## MFM capacitor at V = 0 (film: Pca21 HfO$_{2}$ (001), both electrodes: TaN (111) with Ta termination), 8 cation planes thick, rock-salt TaN strained to fit the film, abrupt single-domain model, polarization counted from cubic fluorite, at the interface that the polarization points toward
r2SCAN+rVV10 results
remark: not checked against measurements; an electrode reconstructed
number of contacts per unit area between film O and electrode Ta atoms: 12.7 per nm²
smallest interatomic separation between film-side O and electrode-side Ta: 2.08 Å
interatomic distance averaged over O(film)···Ta(electrode) contacts: 2.17 Å
number of contacts per unit area between film Hf and electrode Ta atoms: 29.3 per nm²
smallest interatomic separation between film-side Hf and electrode-side Ta: 2.83 Å
interatomic distance averaged over Hf(film)···Ta(electrode) contacts: 3.30 Å